Simulation summary

formula  symmetry  system  theory  remark  ΔHf [eV/atom]  experimental value
Li4YSbO6  C2  -  GGA-PBE  -  -2.14  -
AlBNSb  P-6m2  -  PET-MAD-S 1.6+D3(BJ) (machine-learned potential)  -  0.26  -
InGaSe3  P63/mmc  -  GGA-PBE  doubtful: it includes the strain energy of another functional's geometry  -0.37  -
Mn2FeO3  P-3m1  -  GGA-PBEsol  doubtful  -1.11  -
In3GaSb4  P-43m  -  PBE+D3  -  -0.13  -
PbZnS2  R-3m  -  SevenNet-0 (machine-learned potential)  doubtful: it includes the strain energy of another functional's geometry  -0.50  -
scheelite-type lutetium vanadate  -  -  PW91  -  -3.05  -
MgZrSb2  R-3m  -  GGA-PBE  -  -0.38  -
InGaSe2  I222  -  rVV10  doubtful: it includes the strain energy of another functional's geometry  -0.44  -
KYSn2O6  Amm2  initial symmetry: Cm (No. 8)  MACE-MPA-0 (machine-learned potential)  -  -2.19  -
Si3N2P2  P2_1/m  -  PET-OMat-S (machine-learned potential)  -  -0.38  -
NiAsS (nickel arsenide sulfide)  Immm  -  GGA-PBEsol  -  -0.12  -
trirutile cobalt(II) tantalate  -  ferromagnetic order  revTPSS  doubtful: it includes the strain energy of another functional's geometry  -2.33  -
MgF2 (magnesium difluoride)  Pa-3  -  r2SCAN meta-GGA  doubtful: it includes the strain energy of another functional's geometry  -3.76  MgF2 (P42/mnm): formation enthalpy -1124 kJ/mol (298 K, fluorine bomb calorimetry)
luzonite-type Ga3InAs4  -  -  GGA-PBEsol  -  -0.27  -
Cu2Cd3Sn3O8  C2  -  GGA-PBEsol  -  -0.99  -
Ga3PAs2  Pmm2  -  WC  -  -0.34  -
Sr2ZrRuO6  C2/m  -  GGA-PBEsol  -  -2.66  -
LiCa2InO4  P4/mmm  -  PBE+rVV10L  doubtful: it includes the strain energy of another functional's geometry  -2.03  -
In2AlSb3  P-3m1  -  GGA-PBEsol  -  0.01  -
Ge3Si5  P3m1  -  SCAN  doubtful: it includes the strain energy of another functional's geometry  0.04  -
BiCrO3 (bismuth chromite)  P4mm  -  GGA-PBEsol  not the ground state  -1.58  -
In6N5P  P3m1  -  GGA-PBEsol  -  0.05  -
Pt3S4Se2  P-3m1  -  r2SCAN meta-GGA  doubtful: it includes the strain energy of another functional's geometry  -0.43  -
MgZn3S4  Pmn2_1  -  PBE+D4  doubtful: it includes the strain energy of another functional's geometry  -1.07  -
PtPdGeSi  Pmn21  -  MACE-MPA-0 (machine-learned potential)  -  -0.56  -
CuInClBr  Amm2  -  PET-OMAD-S (machine-learned potential)  doubtful: it includes the strain energy of another functional's geometry  -0.44  -
TiNbRu2  Fm-3m  -  MACE-MPA-0 (machine-learned potential)  -  -0.47  -
Tl2CO3 (dithallium carbonate)  P6_3/mcm  -  GGA-PBE  doubtful: it includes the strain energy of another functional's geometry  -1.08  Tl2CO3 (C2/m): formation enthalpy -700 kJ/mol (298 K)
La3Pt2  R-3  -  DFT-LDA  doubtful: it includes the strain energy of another functional's geometry  -0.86  -
TlReS4  I4_1/amd  -  SevenNet-0 (machine-learned potential)  doubtful: it relaxed to a cell whose proportions differ from the given one's by over 8%  -0.16  -
Sc2In2Al3N7  Cm  -  PW91  doubtful: it includes the strain energy of another functional's geometry  -1.09  -